Computed values

Calculations on the breaking of the silicon–hydrogen bond of Si(OSiH₃)₃-H, a cluster mimicking the native oxide of silicon, by HCl in water (3 extra explicit H2O, [preassociated etchant] = 1 M, direct route, no adduct) with ωB97M-V/SMD//B3LYP-D4 (remark: this method missed its lab check; the change with temperature is unreliable) yield a Gibbs free energy of activation ΔG‡ at 80 °C for the greatest climb from the reactants or any previously reached minimum of 142.6 kJ/mol and a common logarithm of the transition-state theory (TST) rate per bond per second with 1 molar pre-associated etchant at 80 °C of -8.2.
Calculations on the oxidation of the Ge–H bond in the Ge cluster model Ge(GeH₃)₂F-H by peracetic acid in aqueous solution (stepwise oxidation mechanism, 3 additional explicit waters, etchant concentration 1 mol/L) with ωB97M-V/SMD//B3LYP-D4 (remark: this method missed its lab check; the change with temperature is unreliable; B3LYP-D4 and ωB97M-V disagree, so the saddle may be misplaced; probably too high, as this functional overestimates saddles with a long O-O bond; ωB97M-V's barriers for Ge and SiGe are far above those from measured etch rates) yield a Gibbs free energy of activation ΔG‡ at 80 °C for the greatest climb from the reactants or any previously reached minimum of 134.2 kJ/mol and a log10 k (Eyring, per bond, k in s⁻¹, 80 °C, 1 M etchant) of -7.0.
Calculations on aqueous Ga-As scission with H₃PO₄ as the etching species (Ga(OH)₂(H₂O)-AsH₂ cluster for GaAs) (1 further explicit water, etchant at 1 mol/L, a path on which the metal first binds the new group) with ωB97M-V/SMD//B3LYP-D4 (remark: this method missed its lab check; the change with temperature is unreliable; the metal has fewer neighbors than in many solids, so may react far more easily than its film; the metal may hold too few waters; ωB97M-V's barriers on metals are below measured ones) yield a Gibbs free energy of activation ΔG‡ at 80 °C for the greatest climb from the reactants or any previously reached minimum of 66.9 kJ/mol, a log10 k (Eyring, per bond, k in s⁻¹, 80 °C, 1 M etchant) of 3.0, a Gibbs free energy of activation ΔG‡ at 160 °C for the greatest climb from the reactants or any previously reached minimum of 66.2 kJ/mol and a log10 k (Eyring, per bond, k in s⁻¹, 160 °C, 1 M etchant) of 5.0.
Calculations on the aqueous cleavage of the P-O bond of PO(OH)2-OPO(OH)2 (a cluster model of phosphosilicate glass) by HF with H3O⁺ (3 additional explicit water molecules, 1 M preassociated etchant, associative pathway) with ωB97M-V/SMD//B3LYP-D4 (remark: this method missed its lab check; the change with temperature is unreliable) yield a Gibbs free energy of activation ΔG‡ at 80 °C for the greatest climb from the reactants or any previously reached minimum of 77.9 kJ/mol and a common logarithm of the transition-state theory (TST) rate per bond per second with 1 molar pre-associated etchant at 80 °C of 1.3.
With ωB97M-V/SMD//B3LYP-D4, we obtain for hydrolytic Si–O cleavage facilitated by aqueous F⁻ in a Si(OH)₃-OSiH₃ cluster representing SiO₂ (3 additional explicit H₂O, etchant at 1 mol L⁻¹, associative reaction path) (remark: this method missed its lab check; the change with temperature is unreliable) a Gibbs free energy of activation ΔG‡ at 80 °C for the greatest climb from the reactants or any previously reached minimum of 80.1 kJ/mol and a log10 k (Eyring, per bond, k in s⁻¹, 80 °C, 1 M etchant) of 1.0.
With ωB97M-V/SMD//B3LYP-D4, we obtain for Si–O bond cleavage at Si(OH)₂-O in the Si(OH)₂O(SiH₂O)₂ ring (a cluster model of strained SiO₂) by H₃PO₄ in aqueous solution (3 additional explicit H₂O, etchant at 1 mol L⁻¹, associative reaction path) (remark: this method missed its lab check; the change with temperature is unreliable) a Gibbs free energy of activation ΔG‡ at 80 °C for the greatest climb from the reactants or any previously reached minimum of 92.3 kJ/mol, a log10 k (Eyring, per bond, k in s⁻¹, 80 °C, 1 M etchant) of -0.8, a Gibbs free energy of activation ΔG‡ at 160 °C for the greatest climb from the reactants or any previously reached minimum of 110.6 kJ/mol and a log10 k (Eyring, per bond, k in s⁻¹, 160 °C, 1 M etchant) of -0.4.
Calculations on the aqueous cleavage of the Si-O bond of Si(OH)3-OPO(OH)2 (a cluster model of phosphosilicate glass) by OH⁻ (3 further explicit waters, etchant at 1 mol/L, associative path) with ωB97M-V/SMD//B3LYP-D4 (remark: this method missed its lab check; the change with temperature is unreliable) yield a Gibbs free energy of activation ΔG‡ at 80 °C for the greatest climb from the reactants or any previously reached minimum of 50.7 kJ/mol and a log10 k (Eyring, per bond, k in s⁻¹, 80 °C, 1 M etchant) of 5.4.
With ωB97M-V/SMD//B3LYP-D4, we obtain for the aqueous cleavage of the Ga-N bond of GaCl2(H2O)-NH2 (a cluster model of GaN) by H3PO4 (3 further explicit waters, etchant at 1 mol/L, a path on which the metal first binds the new group) (remark: this method missed its lab check; the change with temperature is unreliable; the metal has fewer neighbors than in many solids, so may react far more easily than its film; the metal may hold too few waters; ωB97M-V's barriers on metals are below measured ones) a Gibbs free energy of activation ΔG‡ at 80 °C for the greatest climb from the reactants or any previously reached minimum of 63.9 kJ/mol, a log10 k (Eyring, per bond, k in s⁻¹, 80 °C, 1 M etchant) of 3.4, a Gibbs free energy of activation ΔG‡ at 160 °C for the greatest climb from the reactants or any previously reached minimum of 81.4 kJ/mol and a log10 k (Eyring, per bond, k in s⁻¹, 160 °C, 1 M etchant) of 3.1.
With ωB97M-V/SMD//B3LYP-D4, we obtain for Ge–Si bond cleavage in Ge(SiH₃)(OH)₂-SiH₃ (SiGe cluster model) by HF with acetic acid in aqueous solution (3 additional explicit water molecules, 1 M preassociated etchant, associative pathway) (remark: this method missed its lab check; the change with temperature is unreliable; ωB97M-V's barriers for Ge and SiGe are far above those from measured etch rates) a Gibbs free energy of activation ΔG‡ at 80 °C for the greatest climb from the reactants or any previously reached minimum of 150.5 kJ/mol and a common logarithm of the transition-state theory (TST) rate per bond per second with 1 molar pre-associated etchant at 80 °C of -9.4.
With ωB97M-V/SMD//B3LYP-D4, we obtain for F⁻-induced Si–O bond scission in the SiO₂ model cluster Si(OH)₃-OSi(OH)₃ in water (2 additional explicit H₂O, etchant at 1 mol L⁻¹, associative reaction path) (remark: this method missed its lab check; the change with temperature is unreliable) a Gibbs free energy of activation ΔG‡ at 80 °C for the greatest climb from the reactants or any previously reached minimum of 55.8 kJ/mol and a log10 k (Eyring, per bond, k in s⁻¹, 80 °C, 1 M etchant) of 4.6.
Calculations on aqueous Si-O scission with HF as the etching species (Si(OSiH₃)(OH)₂-OSiH₃ cluster for SiO₂) (4 additional explicit H₂O, etchant at 1 mol L⁻¹, associative reaction path) with ωB97M-V/SMD//B3LYP-D4 (remark: this method missed its lab check; the change with temperature is unreliable) yield a Gibbs free energy of activation ΔG‡ at 80 °C for the greatest climb from the reactants or any previously reached minimum of 72.3 kJ/mol and a log10 k (Eyring, per bond, k in s⁻¹, 80 °C, 1 M etchant) of 2.2.
Calculations on GaCl₂(H₂O)–AsH₂ + H2O (aqueous Ga–As cleavage, GaAs cluster model) (hydrolysis in pure H₂O, 3 explicit waters in addition to the reactants) with ωB97M-V/SMD//B3LYP-D4 (remark: this method missed its lab check; the change with temperature is unreliable; the metal has fewer neighbors than in many solids, so may react far more easily than its film; the metal may hold too few waters; ωB97M-V's barriers on metals are below measured ones) yield a Gibbs free energy of activation ΔG‡ at 80 °C for the greatest climb from the reactants or any previously reached minimum of 75.6 kJ/mol, a decadic logarithm of the Eyring–Polanyi rate per bond in s⁻¹ at 80 °C in neat water of 1.7, a Gibbs free energy of activation ΔG‡ at 160 °C for the greatest climb from the reactants or any previously reached minimum of 89.8 kJ/mol and a decadic logarithm of the Eyring–Polanyi rate per bond in s⁻¹ at 160 °C in neat water of 2.1.
With ωB97M-V/SMD//B3LYP-D4, we obtain for the aqueous cleavage of the Si-O bond of Si(CH3)3-OSi(OH)3 (a cluster model of a silylated oxide or low-k film) by water (helped by H2PO4⁻) (3 additional explicit water molecules, 1 M etchant, direct pathway without adduct formation) (remark: this method missed its lab check; the change with temperature is unreliable) a Gibbs free energy of activation ΔG‡ at 80 °C for the greatest climb from the reactants or any previously reached minimum of 119.0 kJ/mol, a log10 k (Eyring, per bond, k in s⁻¹, 80 °C, 1 M etchant) of -4.7, a Gibbs free energy of activation ΔG‡ at 160 °C for the greatest climb from the reactants or any previously reached minimum of 135.9 kJ/mol and a log10 k (Eyring, per bond, k in s⁻¹, 160 °C, 1 M etchant) of -3.4.
With ωB97M-V/SMD//B3LYP-D4, we obtain for aqueous Ge-Si scission with HF as the etching species (GeH(GeH₃)(SiH₃)-SiH₃ cluster for SiGe) (3 additional explicit water molecules, 1 M etchant, direct pathway without adduct formation) (remark: this method missed its lab check; the change with temperature is unreliable; ωB97M-V's barriers for Ge and SiGe are far above those from measured etch rates) a Gibbs free energy of activation ΔG‡ at 80 °C for the greatest climb from the reactants or any previously reached minimum of 186.8 kJ/mol and a log10 k (Eyring, per bond, k in s⁻¹, 80 °C, 1 M etchant) of -14.8.
Calculations on the aqueous cleavage of the Hf-O bond of Hf(OH)3-OTi(OH)3 (a cluster model of doped or mixed HfO2) by HF2⁻ (3 extra explicit H2O, [etchant] = 1 M, incoming ligand coordinates to the metal first) with ωB97M-V/SMD//B3LYP-D4 (remark: this method missed its lab check; the change with temperature is unreliable; another path, with a much lower barrier, may be taken instead; the metal has fewer neighbors than in many solids, so may react far more easily than its film; the metal may hold too few waters; ωB97M-V's barriers on metals are below measured ones; forms with a further bridge, which can be much lower, were left out) yield a Gibbs free energy of activation ΔG‡ at 80 °C for the greatest climb from the reactants or any previously reached minimum of 69.5 kJ/mol and a log10 k (Eyring, per bond, k in s⁻¹, 80 °C, 1 M etchant) of 2.6.
Calculations on Si–O bond cleavage in SiH(OH)₂–OSiH₃ (HSQ cluster model) by H₃PO₄ in aqueous solution (3 additional explicit H₂O, etchant at 1 mol L⁻¹, associative reaction path) with ωB97M-V/SMD//B3LYP-D4 (remark: this method missed its lab check; the change with temperature is unreliable) yield a Gibbs free energy of activation ΔG‡ at 80 °C for the greatest climb from the reactants or any previously reached minimum of 83.1 kJ/mol, a log10 k (Eyring, per bond, k in s⁻¹, 80 °C, 1 M etchant) of 0.6, a Gibbs free energy of activation ΔG‡ at 160 °C for the greatest climb from the reactants or any previously reached minimum of 100.3 kJ/mol and a log10 k (Eyring, per bond, k in s⁻¹, 160 °C, 1 M etchant) of 0.9.
With ωB97M-V/SMD//B3LYP-D4, we obtain for the aqueous cleavage of the Si-O bond of SiF2-O in the ring SiF2O(SiH2O)2 (a cluster model of strained SiO2) by HF with H3O⁺ (3 additional explicit water molecules, 1 M preassociated etchant, associative pathway) (remark: this method missed its lab check; the change with temperature is unreliable) a Gibbs free energy of activation ΔG‡ at 80 °C for the greatest climb from the reactants or any previously reached minimum of 69.3 kJ/mol and a common logarithm of the transition-state theory (TST) rate per bond per second with 1 molar pre-associated etchant at 80 °C of 2.6.
With ωB97M-V/SMD//B3LYP-D4, we obtain for aqueous-phase silicon–oxygen bond scission by OH⁻ in silicon oxynitride modeled as the Si(NH₂)₂(OH)-OSiH₃ cluster (3 additional explicit H₂O, etchant at 1 mol L⁻¹, associative reaction path) (remark: this method missed its lab check; the change with temperature is unreliable) a Gibbs free energy of activation ΔG‡ at 80 °C for the greatest climb from the reactants or any previously reached minimum of 62.9 kJ/mol and a log10 k (Eyring, per bond, k in s⁻¹, 80 °C, 1 M etchant) of 3.6.
Calculations on the aqueous oxidation of the Ge-Si bond of Ge(SiH3)(OH)2-SiH3 (a cluster model of SiGe) by peracetic acid with HF (3 additional explicit water molecules, 1 M preassociated etchant, stepwise oxidation) with ωB97M-V/SMD//B3LYP-D4 (remark: this method missed its lab check; the change with temperature is unreliable; ωB97M-V's barriers for Ge and SiGe are far above those from measured etch rates) yield a Gibbs free energy of activation ΔG‡ at 80 °C for the greatest climb from the reactants or any previously reached minimum of 90.0 kJ/mol and a common logarithm of the transition-state theory (TST) rate per bond per second with 1 molar pre-associated etchant at 80 °C of -0.4.
With ωB97M-V/SMD//B3LYP-D4, we obtain for acid hydrolysis of the In–Sb bond in the InSb cluster model InCl₂(H₂O)-SbH₂ by aqueous H₃O⁺ (3 additional explicit water molecules, 1 M etchant, hydrolysis) (remark: this method missed its lab check; the change with temperature is unreliable; the metal has fewer neighbors than in many solids, so may react far more easily than its film; the metal may hold too few waters; ωB97M-V's barriers on metals are below measured ones) a Gibbs free energy of activation ΔG‡ at 80 °C for the greatest climb from the reactants or any previously reached minimum of 120.2 kJ/mol, a log10 k (Eyring, per bond, k in s⁻¹, 80 °C, 1 M etchant) of -4.9, a Gibbs free energy of activation ΔG‡ at 160 °C for the greatest climb from the reactants or any previously reached minimum of 136.7 kJ/mol and a log10 k (Eyring, per bond, k in s⁻¹, 160 °C, 1 M etchant) of -3.5.
With ωB97M-V/SMD//B3LYP-D4, we obtain for aqueous H₂O₂ oxidation, with HCl participating, of the Si–Ge bond in a cluster mimicking SiGe (Si(GeH₃)(OH)₂-GeH₃) (3 additional explicit water molecules, 1 M preassociated etchant, stepwise oxidation) (remark: this method missed its lab check; the change with temperature is unreliable; ωB97M-V's barriers for Ge and SiGe are far above those from measured etch rates) a Gibbs free energy of activation ΔG‡ at 80 °C for the greatest climb from the reactants or any previously reached minimum of 106.3 kJ/mol and a common logarithm of the transition-state theory (TST) rate per bond per second with 1 molar pre-associated etchant at 80 °C of -2.9.
With ωB97M-V/SMD//B3LYP-D4, we obtain for Si-O bond breaking by HF in the water-solvated Si(OSiH₃)₂(CH₃)-OSiH₃ cluster model of a low-permittivity organosilicate (3 additional explicit H₂O, etchant at 1 mol L⁻¹, associative reaction path) (remark: this method missed its lab check; the change with temperature is unreliable) a Gibbs free energy of activation ΔG‡ at 80 °C for the greatest climb from the reactants or any previously reached minimum of 83.1 kJ/mol and a log10 k (Eyring, per bond, k in s⁻¹, 80 °C, 1 M etchant) of 0.6.
Calculations on Si-O bond breaking by OH⁻(aq) in SiO₂ modeled as a Si(OH)₃-OSiH₃ cluster (1 further explicit water, etchant at 1 mol/L, associative path) with ωB97M-V/SMD//B3LYP-D4 (remark: this method missed its lab check; the change with temperature is unreliable; with so few waters the separated reactants lie too high, so the etchant seems too reactive) yield a Gibbs free energy of activation ΔG‡ at 80 °C for the greatest climb from the reactants or any previously reached minimum of 49.8 kJ/mol and a log10 k (Eyring, per bond, k in s⁻¹, 80 °C, 1 M etchant) of 5.5.
With ωB97M-V/SMD//B3LYP-D4, we obtain for the wet-etch step in which OH⁻(aq) breaks the Ge-Ge bond of GeH(GeH₃)(SiH₃)-GeH₃ (cluster model of SiGe) (3 additional explicit water molecules, 1 M etchant, direct pathway without adduct formation) (remark: this method missed its lab check; the change with temperature is unreliable; ωB97M-V's barriers for Ge and SiGe are far above those from measured etch rates) a Gibbs free energy of activation ΔG‡ at 80 °C for the greatest climb from the reactants or any previously reached minimum of 125.4 kJ/mol and a log10 k (Eyring, per bond, k in s⁻¹, 80 °C, 1 M etchant) of -5.7.
Calculations on GeH(SiH₃)F–SiH₃ + H2O (aqueous Ge–Si cleavage, SiGe cluster model) (associative mechanism, in pure water, 3 extra water molecules treated explicitly) with ωB97M-V/SMD//B3LYP-D4 (remark: this method missed its lab check; the change with temperature is unreliable; ωB97M-V's barriers for Ge and SiGe are far above those from measured etch rates) yield a Gibbs free energy of activation ΔG‡ at 80 °C for the greatest climb from the reactants or any previously reached minimum of 172.3 kJ/mol, a decadic logarithm of the Eyring–Polanyi rate per bond in s⁻¹ at 80 °C in neat water of -12.6, a Gibbs free energy of activation ΔG‡ at 160 °C for the greatest climb from the reactants or any previously reached minimum of 185.0 kJ/mol and a decadic logarithm of the Eyring–Polanyi rate per bond in s⁻¹ at 160 °C in neat water of -9.3.
Calculations on the aqueous cleavage of the Si-Si bond of SiH-Si across the dimer of a nine-atom cage cut from Si(100) and capped with H (a cluster model of silicon) by HF (3 additional explicit water molecules, 1 M etchant, direct pathway without adduct formation) with ωB97M-V/SMD//B3LYP-D4 (remark: this method missed its lab check; the change with temperature is unreliable; rough, as its top isn't a saddle) yield a Gibbs free energy of activation ΔG‡ at 80 °C for the greatest climb from the reactants or any previously reached minimum of 104.2 kJ/mol and a log10 k (Eyring, per bond, k in s⁻¹, 80 °C, 1 M etchant) of -2.5.
With ωB97M-V/SMD//B3LYP-D4, we obtain for aqueous Ta-O scission with HCl as the etching species (TaO(OH)₂-OTaO(OH)₂ cluster for Ta₂O₅) (route starting with metal binding of the new group, in 1 M pre-associated etchant with 3 extra explicit solvent waters) (remark: this method missed its lab check; the change with temperature is unreliable; rough, as its top isn't a saddle; the metal has fewer neighbors than in many solids, so may react far more easily than its film; the metal may hold too few waters; ωB97M-V's barriers on metals are below measured ones; forms with a further bridge, which can be much lower, were left out) a Gibbs free energy of activation ΔG‡ at 80 °C for the greatest climb from the reactants or any previously reached minimum of 36.3 kJ/mol and a common logarithm of the transition-state theory (TST) rate per bond per second with 1 molar pre-associated etchant at 80 °C of 7.5.
With ωB97M-V/SMD//B3LYP-D4, we obtain for the neutral hydrolysis of the Si–H bond of SiGe in aqueous media (cluster model: Si(GeH₃)(SiH₃)(OH)–H) (3 additional explicit water molecules, pure water, direct pathway without an adduct) (remark: this method missed its lab check; the change with temperature is unreliable) a Gibbs free energy of activation ΔG‡ at 80 °C for the greatest climb from the reactants or any previously reached minimum of 117.4 kJ/mol, a decadic logarithm of the Eyring–Polanyi rate per bond in s⁻¹ at 80 °C in neat water of -4.5, a Gibbs free energy of activation ΔG‡ at 160 °C for the greatest climb from the reactants or any previously reached minimum of 130.8 kJ/mol and a decadic logarithm of the Eyring–Polanyi rate per bond in s⁻¹ at 160 °C in neat water of -2.8.
With ωB97M-V/SMD//B3LYP-D4, we obtain for the reaction SiH(SiH₃)F-SiH₃ + H2O (Si-Si cleavage, aqueous, Si cluster model) (associative mechanism, in pure water, 3 extra water molecules treated explicitly) (remark: this method missed its lab check; the change with temperature is unreliable) a Gibbs free energy of activation ΔG‡ at 80 °C for the greatest climb from the reactants or any previously reached minimum of 99.6 kJ/mol, a decadic logarithm of the Eyring–Polanyi rate per bond in s⁻¹ at 80 °C in neat water of -1.9, a Gibbs free energy of activation ΔG‡ at 160 °C for the greatest climb from the reactants or any previously reached minimum of 111.8 kJ/mol and a decadic logarithm of the Eyring–Polanyi rate per bond in s⁻¹ at 160 °C in neat water of -0.5.
With ωB97M-V/SMD//B3LYP-D4, we obtain for SiGe cluster model Si(GeH₃)₃-H undergoing Si-H oxidation by aqueous HO₂⁻ (stepwise oxidation mechanism, 3 additional explicit waters, etchant concentration 1 mol/L) (remark: this method missed its lab check; the change with temperature is unreliable; probably too high, as this functional overestimates saddles with a long O-O bond) a Gibbs free energy of activation ΔG‡ at 80 °C for the greatest climb from the reactants or any previously reached minimum of 103.8 kJ/mol and a log10 k (Eyring, per bond, k in s⁻¹, 80 °C, 1 M etchant) of -2.5.
With ωB97M-V/SMD//B3LYP-D4, we obtain for the Ge-H cleavage reaction between the OH⁻ anion and SiGe in aqueous media (cluster model: Ge(SiH₃)₃-H) (3 additional explicit water molecules, 1 M etchant, direct pathway without adduct formation) (remark: this method missed its lab check; the change with temperature is unreliable; ωB97M-V's barriers for Ge and SiGe are far above those from measured etch rates) a Gibbs free energy of activation ΔG‡ at 80 °C for the greatest climb from the reactants or any previously reached minimum of 134.4 kJ/mol and a log10 k (Eyring, per bond, k in s⁻¹, 80 °C, 1 M etchant) of -7.0.
Calculations on Si-O bond breaking by H₃PO₄ in the water-solvated Si(CH₃)(OH)₂-OH cluster model of a low-permittivity organosilicate (3 additional explicit H₂O, etchant at 1 mol L⁻¹, associative reaction path) with ωB97M-V/SMD//B3LYP-D4 (remark: this method missed its lab check; the change with temperature is unreliable) yield a Gibbs free energy of activation ΔG‡ at 80 °C for the greatest climb from the reactants or any previously reached minimum of 86.6 kJ/mol, a log10 k (Eyring, per bond, k in s⁻¹, 80 °C, 1 M etchant) of 0.1, a Gibbs free energy of activation ΔG‡ at 160 °C for the greatest climb from the reactants or any previously reached minimum of 103.6 kJ/mol and a log10 k (Eyring, per bond, k in s⁻¹, 160 °C, 1 M etchant) of 0.5.